DFT results

1. monoclinic HfO2 (space group P21/c), N-Li pair (N_O–Li_i): r2SCAN metastable (4+/3+) thermodynamic transition level above the valence band edge 0.33 eV, metastable (2+/+) thermodynamic transition level above the valence band edge 0.50 eV, metastable (+/0) thermodynamic transition level above the valence band edge 0.74 eV, metastable (0/-) thermodynamic transition level above the valence band edge 4.83 eV
2. baddeleyite (ZrO2), Nb-vacancy pair (Nb_Zr–Vac_Zr): r2SCAN metastable (-/2-) thermodynamic transition level above the valence band edge 0.98 eV, metastable (2-/3-) thermodynamic transition level above the valence band edge 0.78 eV
3. α-Al2O3, C-C pair (C_Al–C_Al): HSE06 (remark: the host may rearrange around C_Al–C_Al(0); C_Al–C_Al(0) may not be converged) metastable (+/0) thermodynamic transition level above the valence band edge 1.06 eV, metastable (+/0) thermodynamic transition level below the conduction band edge 7.04 eV, metastable (0/-) thermodynamic transition level above the valence band edge 5.75 eV, metastable (0/-) thermodynamic transition level below the conduction band edge 2.36 eV
4. HfZrO4 (space group Pc), Al on Zr's site next to Sc on Hf's site, an ordered alloy: r2SCAN (remark: Al_Zr–Sc_Hf(+2) can rearrange into a lower defect; the host may rearrange around Al_Zr–Sc_Hf(+2); Al_Zr–Sc_Hf can rearrange into a lower defect) metastable (2+/+) thermodynamic transition level above the valence band edge 0.02 eV